Calculated properties

monoclinic zirconia [P21/c], silicon–magnesium complex (SiZr–MgZr), charge -1, spin 1/2, about C1 symmetry, nucleus: Zr with 7 O at 2.09 to 2.19 Å, 2.09 Å from the atom with the most spin
functional: r2SCAN on HSE06 geometries
remark: this charge is never the stable one
⁹¹Zr quadrupole coupling constant C_Q: -32.8 MHz
spin-up minus spin-down electron count in the atom's Voronoi cell: -0.020 electrons